Crystal	Symmetry	Case	Theory	Remark	Result
zinc blende SiC	-	Mg_i, charge +2, no free-carrier scattering	HSE06 (partly with r²SCAN force constants) + T-matrix and Boltzmann transport	the same calculation in r2SCAN missed its lab check on dopants that give free carriers; the defect's scattering is probably a little low; may not be converged in the phonon mesh	lattice thermal conductivity at 300 K (1e17 defects/cm³) 540 W/(m K); lattice thermal conductivity at 300 K (1e18 defects/cm³) 531 W/(m K); lattice thermal conductivity at 300 K (1e19 defects/cm³) 466 W/(m K); lattice thermal conductivity at 300 K (1e20 defects/cm³) 290 W/(m K); lattice thermal conductivity at 300 K (1e21 defects/cm³) 136 W/(m K)
zinc blende AlAs	#216	Zn_Al, charge -1, no free-carrier scattering, 1e20 defects/cm³	HSE06 (partly with r²SCAN force constants) + T-matrix and Boltzmann transport	the same calculation in r2SCAN missed its lab check on dopants that give free carriers	lattice thermal conductivity at 300 K (with only the defect's mass change) 67.1 W/(m K)
zinc-blende InAs	F-43m	P on In's site, charge +2, no free-carrier scattering, 1e20 defects/cm³	HSE06 (partly with r²SCAN force constants) + T-matrix and Boltzmann transport	the same calculation in r2SCAN missed its lab check on dopants that give free carriers; the defect's scattering is probably a little low	lattice thermal conductivity at 300 K (free paths limited by boundaries to 20 nm) 2.75 W/(m K); lattice thermal conductivity at 300 K (free paths limited by boundaries to 100 nm) 5.64 W/(m K); lattice thermal conductivity at 300 K (free paths limited by boundaries to 1000 nm) 11.6 W/(m K)
zinc blende Ge0.5Si0.5	-	B_Si, ordered model, charge -1, no free-carrier scattering, 1e20 defects/cm³	HSE06 (partly with r²SCAN force constants) + T-matrix and Boltzmann transport	the same calculation in r2SCAN missed its lab check on dopants that give free carriers; the real, disordered material conducts heat much less well	lattice thermal conductivity at 300 K (with only the defect's mass change) 125 W/(m K); lattice thermal conductivity at 300 K (with only the defect's force-constant change) 108 W/(m K)
ZnInGaO4	#160	Al_Zn, ordered model, charge +1, no free-carrier scattering, 1e20 defects/cm³, averaged over directions	HSE06 (partly with r²SCAN force constants) + T-matrix and Boltzmann transport	the same calculation in r2SCAN missed its lab check on dopants that give free carriers; the defect's scattering is probably a little low; the real, disordered material conducts heat much less well	lattice thermal conductivity at 300 K (free paths limited by boundaries to 20 nm) 5.36 W/(m K); lattice thermal conductivity at 300 K (free paths limited by boundaries to 100 nm) 9.49 W/(m K); lattice thermal conductivity at 300 K (free paths limited by boundaries to 1000 nm) 16.2 W/(m K)
β-Ga2O3	#12	F_i, charge -1, no free-carrier scattering, averaged over directions	PBEsol (partly with r²SCAN force constants) + T-matrix and Boltzmann transport	the same calculation in r2SCAN missed its lab check on dopants that give free carriers; the defect's scattering is probably a little low	lattice thermal conductivity at 300 K (1e17 defects/cm³) 17.0 W/(m K); lattice thermal conductivity at 300 K (1e18 defects/cm³) 16.9 W/(m K); lattice thermal conductivity at 300 K (1e19 defects/cm³) 16.7 W/(m K); lattice thermal conductivity at 300 K (1e20 defects/cm³) 14.7 W/(m K); lattice thermal conductivity at 300 K (1e21 defects/cm³) 9.08 W/(m K)
cubic diamond (C)	-	manganese at a substitutional site, defect charge -1, concentration 1e20 cm⁻³, carrier-phonon scattering not included	HSE06 (partly with r²SCAN force constants) + T-matrix and Boltzmann transport	the same calculation in r2SCAN missed its lab check on dopants that give free carriers; from a small supercell, whose images affect the defect strongly	lattice thermal conductivity at 300 K (free paths limited by boundaries to 20 nm) 63.2 W/(m K); lattice thermal conductivity at 300 K (free paths limited by boundaries to 100 nm) 169 W/(m K); lattice thermal conductivity at 300 K (free paths limited by boundaries to 1000 nm) 325 W/(m K)
wurtzite AlN	P63mc	interstitial P, charge -1, no free-carrier scattering, 1e20 defects/cm³, averaged over directions	PBEsol (partly with r²SCAN force constants) + T-matrix and Boltzmann transport	the same calculation in r2SCAN missed its lab check on dopants that give free carriers; the defect's scattering is probably a little low	lattice thermal conductivity at 300 K (with only the defect's force-constant change, as if it had no mass) 87.3 W/(m K)